DFT results

Q: What does HSEsol give for tetragonal Ru-Rh compound RuRh (P4/nmm, No. 129)?
A: The computed band gap is 0.0 eV.

Task: estimate the rSCAN result for hexagonal lithium vanadium oxide LiVO₂ (P6₃/mmc, No. 194) (keeping the LiNbO₂ lattice).
Answer: computed band gap 0.4 eV

Task: estimate the B3PW91 result for trigonal BaMg₂AsBi (P3m1, No. 156).
Answer: computed band gap 1.5 eV

Q: What does DD-r2SCANH give for monoclinic SiO₂ (P2₁/c, No. 14)?
A: The computed band gap is 10.5 eV.
When SiO2 (phase not stated) is measured, the band gap is 9.0 eV (indirect).

Task: estimate the PBEsol+DMFT result for trigonal manganese iron hafnium antimonide MnFe₂Hf₃Sb₆ (P-31m, No. 162).
Answer: computed band gap 0.0 eV

Q: What does r2SCAN-L give for trigonal Ga₆N₂P₃As (P3m1, No. 156) (biaxial ε∥ = +3%, (0001) plane)?
A: The computed band gap is 0.0 eV.

Q: What does HSE06 give for tetragonal barium telluride BaTe₃ (P-42₁m, No. 113)?
A: The computed band gap is 1.2 eV.

Q: What does B3LYP give for orthorhombic rubidium platinum selenide Rb₂PtSe₂ (Immm, No. 71) (biaxial ε∥ = +3.6%, (100) plane)?
A: The computed band gap is 2.3 eV.

Q: What does HSE06 give for rhombohedral ordered AlP₀.₄As₀.₄Sb₀.₂ (R3m, No. 160) (under 6 GPa)?
A: The computed band gap is 0.6 eV.

Task: estimate the HSE06 result for tetragonal Ga₄Al₂N₃As₃ (P-4m2, No. 115).
Answer: computed band gap 0.0 eV

Task: estimate the r2SCAN result for tetragonal silver lanthanum silicide Ag₂LaSi₂ (P4/mmm, No. 123).
Answer: computed band gap 0.0 eV

Task: estimate the LAK result for tetragonal Mo-Pt-Cu compound MoPt₃Cu₂ (P4/mmm, No. 123).
Answer: computed band gap 0.0 eV